Simulation summary

gaseous Al(CH3)3 by RPBE//r2SCAN+rVV10 (remark: only r2SCAN+rVV10 has a lab check's verdict) => dimerisation energy (per dimer, negative if bound) -0.45 eV
gaseous GaF(CH3)2 by ωB97M-V//r2SCAN+rVV10 (remark: only r2SCAN+rVV10 has a lab check's verdict) => dimerisation energy (per dimer, negative if bound) -1.71 eV